- amorphous InGaZnO4, O atom (bonded to 2 Ga and 1 Zn at 1.84 to 1.98 Å) (the higher in coupling of 2 such), defect-free, quenched sample 7: r2SCAN with semicore states (remark: such values missed their lab check; a learned potential made the glass) C_Q (e²qQ/h) of ¹⁷O 6.11 MHz